Computed values

At the HSE level, a complex of added hydrogen and a trivalent carbon center (back-bonded to three Si) near the interface in structural model 3 of SiO2-covered polar-face 4H-SiC (4H-SiC(000-1) C-face/SiO2, interface no. 2, 0.9 Å on the semiconductor side) (remark: one site in one model; a lower structure may be missing; this method missed its lab check) shows a binding energy (positive if bound) relative to interstitial H 5.0 Å into the 4H-SiC (Fermi level at the VBM of 4H-SiC) of 2.55 eV, a binding energy (positive if bound) relative to interstitial H 5.0 Å into the 4H-SiC (Fermi level at mid-gap of 4H-SiC) of 4.12 eV and a binding energy (positive if bound) relative to interstitial H 5.0 Å into the 4H-SiC (Fermi level at the CBM of 4H-SiC) of 1.81 eV.